Calculations on La2YScO6 [R3, rhombohedral] with hybrid DFT (HSE06) yield a directionally averaged hole effective mass (harmonic mean) of 1.472 m_e, a G_VRH of 51.55 GPa, an isotropic Young's modulus in the Voigt–Reuss–Hill (VRH) scheme of 137.0 GPa, an ω_max(Γ) of the simulation cell of 584.2 cm⁻¹, an alloy formation enthalpy from the R-3 parent compounds LaScO3 and LaYO3 of 6.430 meV per atom and a Hill-averaged Poisson ratio of 0.329.
Calculations on ordered Sn1.5Si1.5N4 [R-3m, rhombohedral] with DFT-PBEsol yield a directionally averaged hole effective mass (harmonic mean) of 1.071 m_e, a G_VRH of 137.7 GPa, an isotropic Young's modulus in the Voigt–Reuss–Hill (VRH) scheme of 343.3 GPa, an elastic stiffness constant C11 of 436.4 GPa and an elastic stiffness constant C12 of 129.8 GPa.
With LAK, we obtain for Ra2SrBr6 [P-62m, hexagonal] a directionally averaged hole effective mass (harmonic mean) of 0.989 m_e.
With rVV10, we obtain for Sc2BiSbSe4Te2 [Cm, monoclinic] a directionally averaged hole effective mass (harmonic mean) of 0.322 m_e.
Calculations on GaAlWO6 [P-31c, trigonal] with BEEF-vdW yield a directionally averaged hole effective mass (harmonic mean) of 1.558 m_e, a G_VRH of 86.30 GPa, an isotropic Young's modulus in the Voigt–Reuss–Hill (VRH) scheme of 222.8 GPa, an elastic stiffness constant C11 of 351.6 GPa and an elastic stiffness constant C12 of 135.7 GPa.
Calculations on Cs2Na3LiAsP [Pm, monoclinic] with DFT (LDA) yield a directionally averaged hole effective mass (harmonic mean) of 1.004 m_e and an alloy formation enthalpy from the Pm parent compounds Cs2Na3LiAs2 and Cs2Na3LiP2 of 2.319 meV per atom.
With DFT (LDA), we obtain for Ag2WTe4 [I-42m, tetragonal] a directionally averaged hole effective mass (harmonic mean) of 0.468 m_e.
With hybrid DFT (HSE06), we obtain for K2GaO2F [P-3m1, trigonal] (remark: doubtful) a directionally averaged hole effective mass (harmonic mean) of 1.896 m_e.
Calculations on Rb2HgSe [Fm-3m, cubic] with DFT-PBEsol yield a directionally averaged hole effective mass (harmonic mean) of 0.699 m_e, a G_VRH of 10.02 GPa, an isotropic Young's modulus in the Voigt–Reuss–Hill (VRH) scheme of 25.34 GPa, an elastic stiffness constant C11 of 26.73 GPa and an elastic stiffness constant C12 of 13.61 GPa.
With DFT-PBEsol, we obtain for Na2Ag2Cl3Br [P4/mmm] a directionally averaged hole effective mass (harmonic mean) of 0.543 m_e, a G_VRH of 12.67 GPa, an isotropic Young's modulus in the Voigt–Reuss–Hill (VRH) scheme of 34.26 GPa, an ω_max(Γ) of the simulation cell of 213.3 cm⁻¹, an alloy formation enthalpy from the Pm-3m parent compounds Na4Cl3Br and Ag4Cl3Br of 8.382 meV per atom and a Hill-averaged Poisson ratio of 0.352.
Calculations on InAlPSb [P3m1, trigonal] with DFT (r2SCAN) yield a directionally averaged hole effective mass (harmonic mean) of 0.213 m_e.
With DFT (r2SCAN), we obtain for Cd3ZnS2Te2 [Pmm2, orthorhombic] a directionally averaged hole effective mass (harmonic mean) of 0.271 m_e.
Calculations on Ag2B2Se3S [P1, triclinic] with DFT-PBEsol yield a directionally averaged hole effective mass (harmonic mean) of 0.593 m_e, a G_VRH of 13.67 GPa, an isotropic Young's modulus in the Voigt–Reuss–Hill (VRH) scheme of 34.63 GPa, an ω_max(Γ) of the simulation cell of 747.0 cm⁻¹, an alloy formation enthalpy from the C2/c parent compounds AgBS2 and AgBSe2 of 2.286 meV per atom and a Hill-averaged Poisson ratio of 0.267.
Calculations on Al4PAsSb2 [P3m1, trigonal] with TASK yield a directionally averaged hole effective mass (harmonic mean) of 0.313 m_e.
Calculations on MgSnF6 [Fm-3m, cubic] with DFT-PBEsol (remark: doubtful) yield a directionally averaged hole effective mass (harmonic mean) of 2.785 m_e.
With r2SCAN+D3(BJ), we obtain for HfTeH2 [R-3m] (remark: doubtful: the gap is so narrow that the bands may be inverted) a directionally averaged hole effective mass (harmonic mean) of 0.288 m_e.